Calculated properties

r2SCAN gives the (100) face of monoclinic Be₂Sc₂Al₄O₁₁ in C2/c a valence band maximum below the vacuum level of 6.61 eV.

r²SCAN+rVV10 gives SrCa2SnTe4 in R-3m a density of 4.97 g/cm3, a formation energy ΔEcp relative to the most competing phases of 20 meV per atom and a crystal binding energy relative to isolated atoms of 4.01 eV atom⁻¹.